Q: What does r²SCAN+U give for ErNiO$_{3}$ perovskite (P2$_{1}$/c)?
A: The m$_{e}$*[010] is 0.94 mₑ, the effective mass of electrons at an angle of 15° to [10$\bar{1}$] is 1.5 mₑ and the effective mass of electrons at an angle of 20° to [101] is 2.2 mₑ.

Task: estimate the r2SCAN result for rhombohedral KCa$_{2}$AtO$_{6}$ (R3).
Answer: ab-plane hole mass 12 mₑ and hole effective mass along the c axis 15 mₑ

Q: What does r2SCAN give for orthorhombic Mn$_{5}$Sn (Cmmm)?
A: The avg. Bader charge (Mn) is 0.16 e and the avg. Bader charge (Sn) is -0.79 e.

Task: estimate the r2SCAN result for tetragonal V$_{2}$FeNi (P4/mmm).
Answer: absorptive part ε$_{2}$ of the interband dielectric function averaged from 800 to 2500 nm 33

Task: estimate the r²SCAN+U result for La3NpO6Cl3 (P63/m).
Answer: computed E$_{gap}$ 1.79 eV

Q: What does r2SCAN give for Ta3Co8Al (P3m1)?
A: The principal EFG component V$_{zz}$ at the Al site is 0.11 ×10²¹ V/m², the asymmetry parameter of the electric field gradient at Al is 0.00, the magnitude of the Al quadrupole coupling constant is 0.376 MHz and the max. NQR freq. (Al) is 0.113 MHz.

Task: estimate the HSE06 result for monoclinic ZnMoF$_{6}$ (C2/m).
Answer: computed E$_{gap}$ 2.28 eV

Task: estimate the r²SCAN+rVV10 shifted to the HSE06 gap result for monoclinic Na$_{3}$Er$_{2}$TmTe$_{6}$ (C2/m) (remark: 4f levels left out).
Answer: computed excess of the optical onset over the energy gap 1.17 eV, photon energy hν at the 10 per micron onset of direct absorption 3.07 eV, α$_{direct}$ at λ = 589 nm 0.00 per μm and ideal solar conversion efficiency of a 0.5 micron thick PV cell without phonon-assisted absorption 2.6 %

Task: estimate the r2SCAN result for the Mössbauer hyperfine parameters of 99Ru in orthorhombic MoRu$_{6}$Ga$_{5}$ (Immm).
Answer: average isomer shift relative to Ru metal -0.51 mm/s

Task: estimate the r²SCAN+rVV10 result for monoclinic KCeInSe$_{3}$ (P2$_{1}$/m).
Answer: spin polarization of the current -31 %

Q: What does r2SCAN give for tetragonal Ni$_{2}$AuZn$_{4}$ (I4/mmm)?
A: The average atomic basin volume of nickel from Bader analysis is 13.7 Å^3, the average atomic basin volume of gold from Bader analysis is 19.9 Å^3 and the average atomic basin volume of zinc from Bader analysis is 13.2 Å^3.

Task: estimate the r2SCAN result for orthorhombic Ba$_{3}$Sr$_{5}$ (Cmmm).
Answer: atomic volume 59.5 Å³ per atom

Task: estimate the r²SCAN+U result for orthorhombic Sr$_{2}$YCu$_{2}$MnO$_{7}$ (Ima2).
Answer: single-crystal elastic constant C44 69.3 GPa, single-crystal elastic constant C55 51.3 GPa and single-crystal elastic constant C66 51.1 GPa

Task: estimate the r2SCAN result for tetragonal HoMn$_{12}$ (I$\bar{4}$m2).
Answer: ΔH$_{f}$ -0.03 eV per atom

Q: What does r2SCAN give for orthorhombic NaAl$_{5}$Ti$_{2}$O$_{12}$ (Pbam)?
A: The r2SCAN E$_{g}$ w/o SOC is 3.24 eV.

Q: What does r2SCAN give for monoclinic La$_{4}$Mg$_{3}$Co$_{2}$ (P2/m)?
A: The atomic volume is 27.4 Å³ per atom.

Q: What does r²SCAN+U give for monoclinic Co$_{2}$P$_{3}$O$_{10}$ (C2/c)?
A: The maximum local spin magnetic moment μ$_{spin}$ within a sphere is 2.76 μB, the avg. spin splitting (VBM − 1 eV to VBM) is 0.017 eV, the avg. spin splitting (CBM to CBM + 1 eV) is 0.011 eV and the ΔE (lowest non-altermagnetic order minus lowest altermagnetic order) is 0.0 meV per magnetic atom.

Q: What does r2SCAN give for trigonal Mg$_{2}$RhZn$_{6}$ (P$\bar{3}$m1)?
A: The ħω_p is 5.60 eV, the RMS Fermi velocity is 7.89 ×10⁵ m/s, the ρλ is 13.4 ×10⁻¹⁶ Ω m², the lowest plasma frequency ω$_{p}$ is 5.23 eV, the maximum plasma energy ħω_p is 6.27 eV and the ρλ along the most favorable axis is 11.0 ×10⁻¹⁶ Ω m².

Q: What does r2SCAN give for Sc2Ni3Pt3 (Pmmm)?
A: The principal EFG component V$_{zz}$ at the Sc site is 0.95 ×10²¹ V/m², the asymmetry parameter of the electric field gradient at Sc is 0.88, the magnitude of the Sc quadrupole coupling constant is 5.05 MHz and the max. NQR freq. (Sc) is 0.992 MHz.

Task: estimate the r2SCAN result for orthorhombic Sr$_{4}$PdAg$_{3}$ (Pmm2).
Answer: rigidity modulus 16.2 GPa, Young's modulus 41.7 GPa, Poisson coefficient 0.29, ρ 5.31 g/cm3, bulk modulus of elasticity 32.7 GPa and universal anisotropy index A^U 0.24

Task: estimate the r2SCAN result for monoclinic La$_{6}$YIn$_{2}$ (C2/m).
Answer: volume-normalised absorption cross-section of a small spherical particle in water over 400–700 nm 16 μm²/μm³ and volume-normalised absorption cross-section of a small spherical particle in water over 700–1350 nm 3.6 μm²/μm³

Q: What does r²SCAN+U give for orthorhombic NiCoGeO$_{4}$ (Imma)?
A: The ΔH$_{f}$ is -1.58 eV per atom.

Task: estimate the r2SCAN result for orthorhombic ZrZn$_{2}$Ga$_{3}$ (Cmmm).
Answer: ΔH$_{f}$ -0.29 eV per atom

Task: estimate the r2SCAN result for orthorhombic Mg$_{2}$NiIn$_{2}$ (Ibam).
Answer: hyperbolic window width 0.00 eV and absorptive part ε$_{2}$ of the interband dielectric function averaged from 800 to 2500 nm 46

Q: What does r2SCAN give for AuCa2NSr (P4/mmm)?
A: The volume-normalised absorption cross-section of a small spherical particle in water over 400–700 nm is 19 μm²/μm³ and the volume-normalised absorption cross-section of a small spherical particle in water over 700–1350 nm is 25 μm²/μm³.

Task: estimate the r²SCAN+rVV10 result for monoclinic Hg$_{2}$CdTe$_{3}$ (Cc).
Answer: principal EFG component V$_{zz}$ at the Cd site -0.20 ×10²¹ V/m² and asymmetry parameter of the electric field gradient at Cd 0.59

Task: estimate the r2SCAN result for tetragonal La$_{2}$Pd$_{3}$ZnSi$_{4}$ (P$\bar{4}$m2).
Answer: absorptive part ε$_{2}$ of the interband dielectric function averaged from 800 to 2500 nm 25

Q: What does r2SCAN give for monoclinic Hf$_{3}$O$_{3}$N$_{2}$ (Cm)?
A: The density-of-states mass of conduction electrons is 2.5 mₑ, the effective DOS N$_{c}$ (T = 300 K) is 9.7e+19 per cm³, the E$_{CB2}$ − E$_{CB1}$ is 0.16 eV, the hole effective mass m$_{p}$* is 1.7 mₑ, the density-of-states mass m$_{d}$* for holes is 5.5 mₑ and the valence band effective density of states N$_{v}$ at room temperature is 3.2e+20 per cm³.

Task: estimate the HSE06 result for rhombohedral Tl$_{6}$MoO$_{12}$ (R$\bar{3}$).
Answer: computed minimum vertical gap between the valence and conduction bands 1.45 eV, computed band gap including spin-orbit coupling 1.45 eV and computed SOC-corrected minimum direct gap 1.45 eV

Task: estimate the HSE06 result for Ba2NbO3N (Cmcm).
Answer: computed minimum vertical gap between the valence and conduction bands 1.51 eV and computed band gap including spin-orbit coupling 1.51 eV

Q: What does r2SCAN give for tetragonal ScNb$_{2}$Ru$_{3}$ (P4/mmm)?
A: The atomic volume is 15.9 Å³ per atom.

Task: estimate the r2SCAN result for cubic La$_{2}$AgGa (Fm$\bar{3}$m).
Answer: position of the reflectivity dip 630 nm and minimum reflectance of the dip 54 %